First-principles data

Within transition-state theory on r2SCAN+rVV10 (no better than guessing on published processes), the initial uptake of RuO4 with no inhibitor on bare Ru(0001) versus β-Si3N4(0001) with 6.0 Cl and 6.0 NH per nm² (10 Pa precursor partial pressure) (remark: this method missed its lab check on sticking probabilities; first steps on ideal surfaces, not a film's selectivity; the limits are for a further step that takes 1 s or no time; this approach missed its lab check on selectivity; uptake on Ru(0001) may be too high; uptake on chlorinated Si3N4 may be too low) is found to have a lower limit of log10 of the uptake rate on Ru(0001) over that on chlorinated Si3N4 (350 °C) of 16.4 and a upper limit of log10 of the uptake rate on Ru(0001) over that on chlorinated Si3N4 (350 °C) of 17.6.